Simulation summary

formula & space group & system & theory & remark & result \\
\hline
BaIr$_2$P$_2$ & I4/mmm & 193Ir Mössbauer spectrum & DFT-r2SCAN & - & quadrupole splitting (Ir) 0.47 mm/s; field gradient Vzz (Ir) 3.08 ×10²¹ V/m²; field gradient's asymmetry (Ir) 0.00 \\
Lu$_2$TiO$_5$ & Pnma & - & DFT-r2SCAN & - & hole polaron mass 7.4 m_e \\
MnSbS2Br & C2/m & - & DFT-r2SCAN & - & Curie Weiss temperature -119 K \\
NiIr & R-3m & - & DFT-r2SCAN & - & quadrupole coupling size (Ir) 111 MHz; highest NQR line (Ir) 55.4 MHz \\
CoCN2 & P63/mmc & at 300 K & DFT-r2SCAN & - & median free path (heat carriers) 18 nm; median speed (heat carriers) 3.2 km/s; median lifetime (heat carriers) 4.6 ps \\
Rb$_2$CoTe$_3$O$_{12}$ & R-3m & - & DFT-r2SCAN & - & field gradient Vzz (Rb) 1.13 ×10²¹ V/m²; field gradient's asymmetry (Rb) 0.08; quadrupole coupling size (Rb) 3.65 MHz; highest NQR line (Rb) 1.83 MHz; field gradient Vzz (Co) -11.2 ×10²¹ V/m²; field gradient's asymmetry (Co) 0.12 \\
CeYCu$_2$O$_2$S$_2$ & P4mm & - & DFT-HSE06 & - & theoretical least direct gap 2.52 eV \\
quadruple perovskite NdCu3Fe4O12 & - & T/K = 300 & r²SCAN+U & - & median free path (heat carriers) 99 nm; median speed (heat carriers) 3.8 km/s; median lifetime (heat carriers) 26 ps \\
La$_4$GeSi$_3$ & Cm & - & DFT-r2SCAN & - & plasma frequency 2.41 eV; rms Fermi velocity 3.03 ×10⁵ m/s; resistivity times mean free path 27.3 ×10⁻¹⁶ Ω m²; lowest plasma frequency 2.23 eV; highest plasma frequency 2.69 eV; resistivity times mean free path along best axis 23.3 ×10⁻¹⁶ Ω m² \\
Ni$_5$RhGa$_2$ & Pbam & - & r²SCAN+SOC & - & orbital moments (spins along c, Rh) 0.011 μB; orbital moments (spins along b, Rh) 0.018 μB \\
SrMnO$_3$(100) [Pm-3m]/Ga$_2$AsP(001) [P-4m2] [zincblende (100)] interface & - & - & r²SCAN+rVV10 & - & shortest distance across 1.59 Å \\
La$_4$CuO$_7$ & C2/m & - & r²SCAN shifted to the HSE06 gap & - & Abbe number 12 \\
MnPt$_5$Sb & P4/mmm & - & r²SCAN+SOC & - & magnetic anisotropy constant -0.33 MJ/m³; magnetic anisotropy energy -0.24 meV per magnetic atom \\
SrMg$_3$(CO$_3$)$_4$ & R32 & at T = 300 K & DFT-r2SCAN & - & median speed (heat carriers) 2.7 km/s \\
SrLaRh2O6 & Pmn21 & - & DFT-HSE06 & - & sizes of the largest moments within atomic spheres (Rh) 0.54 μB \\
ZnSnAs$_2$(101) [I-42d]/AgInSe$_2$(101) [I-42d] interface, fit 2 & - & - & r²SCAN+rVV10 with dielectric-dependent hybrid r²SCAN band edges & this method missed its lab check & valence offset (film less substrate) 0.52 eV; conduction offset (film less substrate) 0.10 eV \\
β-K$_2$Te$_2$ & - & holes & r²SCAN+SOC & The undoped crystal's own electrons and holes change the coefficient by 10 μV/K or more up to 10¹⁹ per cm³ at 900 K, and the second set's often at heavier doping and lower temperature too. Those values hang on the gap, and on giving electrons and holes the same relaxation time. r2SCAN usually makes a gap too narrow. HSE06 gives these bands a gap of 1.19 eV & Seebeck coefficient at 900 K (doping 1e+18 per cm³) 145 μV/K; Seebeck coefficient at 900 K (doping 1e+21 per cm³) 94 μV/K \\
A-site-ordered perovskite TbCu3Fe4O12 & - & T/K = 300 & r²SCAN+U & - & lattice thermal conductivity in 100 nm grains 3.0 W/(m K); heat capacity weighted anharmonic linewidth percent of frequency 2.6 \\
NbP(001) [I4$_1$md]/Cs$_2$TeBr$_6$(100) [Fm-3m] & - & - & r²SCAN+rVV10 with HSE06 band edges & this method failed a lab check: a barrier's change between two metals on one substrate & electron barrier 0.77 eV \\
AcCoPuO$_6$ & C2 & - & r²SCAN+U & - & sizes of spin moments (with spin-orbit coupling, Co) 2.60 μB; sizes of spin moments (with spin-orbit coupling, Pu) 1.08 μB \\
LaAu$_{10}$Zn$_2$ & Fmmm & - & DFT-r2SCAN & - & field gradient's asymmetry (La) 0.14 \\
Ba$_3$Sr$_{12}$In & P4/mmm & - & DFT-r2SCAN & - & field gradient Vzz (In) 8.80 ×10²¹ V/m²; field gradient's asymmetry (In) 0.00; quadrupole coupling size (In) 164 MHz; highest NQR line (In) 27.4 MHz \\
cubic SrTiO$_3$ & Pm-3m & zirconium replacing strontium & DD-RSH-CAM & further charges may be stable; The perfect crystal gains by a distortion that a defect or a carrier set off in another calculation, so it is probably unstable at 0 K, and these numbers are for the undistorted form; this method failed its lab check on such levels & transition level below conduction band (+2/+1) 0.34 eV \\
Ni$_2$Rh & C2/c & - & r²SCAN+SOC & - & orbital moments (spins along [1 0 0.14], Rh) 0.058 μB; orbital moments (spins along b, Rh) 0.059 μB \\
Y$_8$PdAu$_2$ & C2/m & - & DFT-r2SCAN & - & energy above hull 59 meV/atom; states at Fermi level 0.76 per eV per atom; unenhanced Sommerfeld coefficient 19.6 mJ/(mol K²) \\
Mg3MnPd4 & P4/mmm & - & r²SCAN+SOC & - & orbital moments (spins along a, Mn) 0.011 μB; orbital moments (spins along b, Mn) 0.011 μB \\
Sc$_4$Co$_2$CuZn & R-3m & - & r²SCAN+SOC & - & magnetic anisotropy constant -0.0049 MJ/m³; magnetic anisotropy energy -0.0021 meV per magnetic atom \\
Ti$_2$V & P2$_1$/m & - & r²SCAN+SOC & - & orbital moments (spins along [−0.28 0 1], V) -0.020 μB \\
m-ZrO$_2$ & - & chlorine replacing oxygen paired with strontium replacing zirconium & DFT-r2SCAN & Cl_O–Sr_Zr(+1) is lower with its parts further apart; the host may rearrange around Sr_Zr(0) & binding energy (positive if they attract) (Cl_O(+1) + Sr_Zr(0) → Cl_O–Sr_Zr(+1)) 0.59 eV \\
Na$_5$CrCl$_8$ & Cmmm & - & r²SCAN+SOC & - & magnetic anisotropy constant 0.0001 MJ/m³; magnetic anisotropy energy 0.0003 meV per magnetic atom \\
Na$_2$TlMnI$_6$ & R3 & - & DFT-r2SCAN & - & Curie temperature 180 K; mean field temperature 212 K; Curie Weiss temperature 212 K; magnon bandwidth 33 meV \\
Ru$_2$TiGe & Fm-3m & electrons & HSE06+SOC & - & Seebeck coefficient at 300 K (doping 1e+18 per cm³) -506 μV/K; Seebeck coefficient at 300 K (doping 1e+19 per cm³) -311 μV/K; Seebeck coefficient at 300 K (doping 1e+20 per cm³) -149 μV/K; Seebeck coefficient at 300 K (doping 1e+21 per cm³) -118 μV/K \\